According to ωB97X-D3(BJ), gaseous Ag(CO)⁻ (singlet, in loosely held pieces, anion of: carbonylsilver) has a d(Ag–C) of 3.680 angstrom.